First-principles data

1. Au1 I6 Na1 [P-1]: PET-OMAD-S (machine-learned potential) (remark: without LO-TO splitting) top optical phonon 183 cm⁻¹
2. WRuNiSi3 [R3m]: PET-OMat-S (machine-learned potential) (remark: without LO-TO splitting) top optical phonon 324 cm⁻¹
3. Nb2Hf2S7Te [Pm]: rVV10 (remark: without LO-TO splitting) top optical phonon 361 cm⁻¹
4. C2As2F12N2Te4 [P21/c], at 2 GPa: rVV10 (remark: without LO-TO splitting) top optical phonon 2292 cm⁻¹